HSE06 run on Li4SSe (P4/mmm, No. 123), (101)-oriented surface, 6.7 Å thick layer finished: calculated E_g = 4.10 eV
HSE06 run on Fe2Pt2Ni5, (100) film, about 12 Å thick (on the ordered crystal's own axes), with Pd for the outermost Ni finished: calculated E_g = 0.00 eV